DFT results

[PBEsol ΔSCF on r²SCAN+rVV10 geometries] hydroxylated α-Al2O3(0001), with 15.3 bridging OH per nm², surface Al atom (bonded to 5 O, and to O of the adsorbate; 0.9 Å below the adsorbate-free surface's top heavy atom) beside the adsorbed product of the step OH* + CF3COOH → O2CCF3* + H2O, coverage 0.73 per nm² (remark: its lab check passed, but had no case like this; the product may have lower forms): Al 2p3/2 chemical shift referenced to the substrate's own Al 2p3/2 line = 0.25 eV